crystal & system & theory & remark & result \\
\hline
polar orthorhombic (Pca21) HfO2 with Ti on 6.25% of the cation sites & stress-free, one quasi-random Hf30Ti2O64 cell, uniform polarization reversal with oxygen crossing the cation planes, through Pbcm & LDA & not checked against measurements & polarization reversal barrier 149.2 meV per formula unit; reaction energy of polarization switching, E$_{final}$ − E$_{initial}$, without dopant rearrangement 0.1 meV per formula unit; P$_{s}$ = ΔP/2 along the c axis 67.5 μC/cm2 \\
polar orthorhombic (Pca21) Hf0.5Zr0.5O2 with Al on 6.25% of the cation sites and Ta on 6.25% of the cation sites & stress-free, one quasi-random Hf14Zr14Al2Ta2O64 cell, uniform polarization reversal with oxygen crossing the cation planes, through Pbcm & HSE06 on r²SCAN+rVV10 geometries & not checked against measurements & polarization reversal barrier 174.9 meV per formula unit \\
wurtzite AlN with 12.5% Mg and 12.5% Ti on the cation sublattice & stress-free, single Al$_{36}$Mg$_{6}$Ti$_{6}$N$_{48}$ special quasirandom structure, lowest-barrier path found without constraints for polarization reversal in 48 formula units & HSE06 on r²SCAN+rVV10 geometries & not checked against measurements & polarization reversal barrier 67.7 meV per formula unit \\
polar orthorhombic (Pca21) ZrO2 with Al on 6.25% of the cation sites and compensating vacancies on 1.56% of the O sites & (001) film at -2% biaxial strain, one quasi-random Zr30Al2O63 cell, uniform polarization reversal with oxygen crossing the cation planes, through Pbcm & LDA & not checked against measurements & polarization reversal barrier 117.3 meV per formula unit; reaction energy of polarization switching, E$_{final}$ − E$_{initial}$, without dopant rearrangement 22.1 meV per formula unit; P$_{s}$ = ΔP/2 along the c axis 67.5 μC/cm2 \\
ZrO$_{2}$ (Pca2₁) & (001)-oriented layer strained biaxially by +1%, whole-crystal polarization flip where former spacer layers turn polar and former polar layers turn into spacers & r²SCAN & not checked against measurements & polarization reversal barrier 40.5 meV per formula unit; P$_{s}$ = ΔP/2 along the c axis 47.6 μC/cm2 \\
wurtzite GaN with Yb on 25% of the cation sites & stress-free, one quasi-random Ga36Yb12N48 cell, uniform polarization reversal through the layered hexagonal structure & HSE06 on r²SCAN+rVV10 geometries & not checked against measurements & polarization reversal barrier 307.6 meV per formula unit \\
polar orthorhombic (Pca21) HfO2 with La on 6.25% of the cation sites, Y on 6.25% of the cation sites and compensating vacancies on 3.12% of the O sites & stress-free, one quasi-random Hf28La2Y2O62 cell, uniform polarization reversal through the tetragonal structure & HSE06 on r²SCAN+rVV10 geometries & not checked against measurements; includes an atom's hop to another site; the tetragonal structure is distorted & polarization reversal barrier 27.0 meV per formula unit \\
polar orthorhombic (Pca21) ZrO2 with Ba on 3.12% of the cation sites and compensating vacancies on 1.56% of the O sites & (001) film at +2% biaxial strain, one quasi-random Zr31BaO63 cell, uniform polarization reversal through the tetragonal structure & GGA-PBEsol & not checked against measurements; the tetragonal structure is no minimum here, so the path may pass by others & polarization reversal barrier 36.4 meV per formula unit; reaction energy of polarization switching, E$_{final}$ − E$_{initial}$, without dopant rearrangement 31.7 meV per formula unit; P$_{s}$ = ΔP/2 along the c axis 41.0 μC/cm2 \\
w-AlN with 18.8% Ge and 6.25% compensating vacancies on the cation sublattice & zero stress, one Al$_{36}$Ge$_{9}$N$_{48}$ SQS supercell, coherent switching path through the planar layered-hexagonal structure & HSE06 on r²SCAN+rVV10 geometries & not checked against measurements & polarization reversal barrier 223.4 meV per formula unit \\
polar orthorhombic (Pca21) HfO$_{2}$ with Te on 6.25% of the cation sites & no applied stress, one quasirandom Hf$_{30}$Te$_{2}$O$_{64}$ supercell, single-domain homogeneous reversal, Pbcm-mediated, O crossing from one side of the cation planes to the other & r²SCAN+rVV10 & not checked against measurements & polarization reversal barrier 175.9 meV per formula unit; reaction energy of polarization switching, E$_{final}$ − E$_{initial}$, without dopant rearrangement 0.1 meV per formula unit; P$_{s}$ = ΔP/2 along the c axis 71.5 μC/cm2 \\
polar orthorhombic (Pca21) ZrO2 with Si on 3.12% of the cation sites and uncompensated vacancies on 1.56% of the O sites & stress-free, one quasi-random Zr31SiO63 cell, lowest unconstrained path found for polarization reversal in 32 formula units & GGA-PBEsol & not checked against measurements; may be too low; the saddle is unconfirmed; a path that begins at a vacancy wasn't tried & polarization reversal barrier 55.2 meV per formula unit \\
wurtzite AlN doped with 27.1% Sc on the cation sites & (0001) layer under equibiaxial strain of -1%, one Al$_{35}$Sc$_{13}$N$_{48}$ special quasi-random cell, domain-wall-free polarity inversion through the h-BN-like layered structure & r²SCAN+rVV10 & not checked against measurements & polarization reversal barrier 348.3 meV per formula unit; reaction energy of polarization switching, E$_{final}$ − E$_{initial}$, without dopant rearrangement 3.0 meV per formula unit \\
polar orthorhombic (Pca21) ZrO2 with Al on 12.5% of the cation sites and F on 6.25% of the anion sites & stress-free, one quasi-random Zr28Al4O60F4 cell, lowest unconstrained path found for polarization reversal in 32 formula units & r²SCAN+rVV10 & not checked against measurements; the polar phase is strongly distorted; a more distorted form of the stress-free polar phase is lower & polarization reversal barrier 30.0 meV per formula unit \\
Gd-doped polar orthorhombic Hf$_{0.5}$Zr$_{0.5}$O$_{2}$ (Pca2₁) with Gd on 6.25% of cation sites and charge-compensating vacancies on 1.56% of O sites & +1% biaxially strained (001) film, disorder represented by a single Hf$_{15}$Zr$_{15}$Gd$_{2}$O$_{63}$ SQS, concerted polarization flip, polar and spacer layers exchanging roles & HSE06 on r²SCAN+rVV10 geometries & not checked against measurements; may be too low, as this method's own top may lie elsewhere & polarization reversal barrier 21.5 meV per formula unit \\
wurtzite GaN with In on 33.3% of the cation sites & (0001) film at -1% biaxial strain, one quasi-random Ga32In16N48 cell, uniform polarization reversal through the layered hexagonal structure & LDA & not checked against measurements & polarization reversal barrier 573.0 meV per formula unit; reaction energy of polarization switching, E$_{final}$ − E$_{initial}$, without dopant rearrangement 0.1 meV per formula unit; P$_{s}$ = ΔP/2 along the c axis 130.8 μC/cm2 \\
wurtzite AlN with Mg on 2.08% of the cation sites and O on 2.08% of the anion sites & stress-free, one quasi-random Al47MgN47O cell, lowest unconstrained path found for polarization reversal in 48 formula units & r²SCAN & not checked against measurements & polarization reversal barrier 85.2 meV per formula unit \\
Pca2_1 ZrO$_{2}$:Sn with 6.25% Sn on the cation sublattice and 1.56% uncompensated O vacancies on the O sublattice & no applied stress, Zr$_{30}$Sn$_{2}$O$_{63}$ quasirandom supercell (one configuration), homogeneous reversal via polar-spacer layer interchange & LDA & not checked against measurements & polarization reversal barrier 43.6 meV per formula unit; reaction energy of polarization switching, E$_{final}$ − E$_{initial}$, without dopant rearrangement 21.6 meV per formula unit; P$_{s}$ = ΔP/2 along the c axis 53.1 μC/cm2 \\
wurtzite Al$_{0.83}$Sc$_{0.17}$N doped with 4.17% Gd on the cation sites & zero stress, one Al$_{38}$Sc$_{8}$Gd$_{2}$N$_{48}$ SQS supercell, coherent switching path through the planar layered-hexagonal structure & r²SCAN+rVV10 & not checked against measurements & polarization reversal barrier 173.2 meV per formula unit; reaction energy of polarization switching, E$_{final}$ − E$_{initial}$, without dopant rearrangement 0.8 meV per formula unit \\
wurtzite AlN doped with 33.3% Gd on the cation sites & (0001) thin film, 0% epitaxial strain, one Al$_{32}$Gd$_{16}$N$_{48}$ SQS supercell, lowest unconstrained path found for ferroelectric switching of 48 f.u. & HSE06 on r²SCAN+rVV10 geometries & not checked against measurements & polarization reversal barrier 18.4 meV per formula unit \\
Hf$_{0.5}$Zr$_{0.5}$O$_{2}$ (polar orthorhombic, Pca2_1) co-doped with Y on 6.25% and Ce on 3.12% of cation sites, with charge-compensating vacancies on 1.56% of the O sublattice & zero stress, single Zr$_{15}$Hf$_{14}$Y$_{2}$CeO$_{63}$ SQS, homogeneous polarization switching via the tetragonal phase & LDA & not checked against measurements & polarization reversal barrier 39.7 meV per formula unit; reaction energy of polarization switching, E$_{final}$ − E$_{initial}$, without dopant rearrangement 24.7 meV per formula unit; P$_{s}$ = ΔP/2 along the c axis 48.7 μC/cm2 \\
polar orthorhombic (Pca21) ZrO$_{2}$ with La on 3.12% of the cation sites and F on 1.56% of the anion sites & no applied stress, one quasirandom Zr$_{31}$LaO$_{63}$F supercell, single-domain homogeneous reversal, Pbcm-mediated, O crossing from one side of the cation planes to the other & LDA & not checked against measurements & polarization reversal barrier 129.7 meV per formula unit; reaction energy of polarization switching, E$_{final}$ − E$_{initial}$, without dopant rearrangement -0.1 meV per formula unit; P$_{s}$ = ΔP/2 along the c axis 65.6 μC/cm2 \\
Sc-doped polar orthorhombic ZrO$_{2}$ (Pca2₁) with Sc on 6.25% of cation sites and charge-compensating vacancies on 1.56% of O sites & (001) epitaxial film, biaxial strain of -2%, alloy modelled by one Zr$_{30}$Sc$_{2}$O$_{63}$ SQS, spatially uniform switching via a tetragonal structure & r²SCAN+rVV10 & not checked against measurements & polarization reversal barrier 31.2 meV per formula unit; reaction energy of polarization switching, E$_{final}$ − E$_{initial}$, without dopant rearrangement 4.9 meV per formula unit; P$_{s}$ = ΔP/2 along the c axis 55.7 μC/cm2 \\
wurtzite GaN with 8.33% Zn and 8.33% Hf on the cation sublattice & stress-free, single Ga$_{40}$Zn$_{4}$Hf$_{4}$N$_{48}$ special quasirandom structure, lowest-barrier path found without constraints for polarization reversal in 48 formula units & r²SCAN+rVV10 & not checked against measurements & polarization reversal barrier 102.5 meV per formula unit \\
wurtzite Ga$_{0.75}$Sc$_{0.25}$N doped with 8.33% B on the cation sites & stress-free, single Ga$_{32}$Sc$_{12}$B$_{4}$N$_{48}$ special quasirandom structure, lowest-barrier path found without constraints for polarization reversal in 48 formula units & r²SCAN & not checked against measurements & polarization reversal barrier 78.1 meV per formula unit \\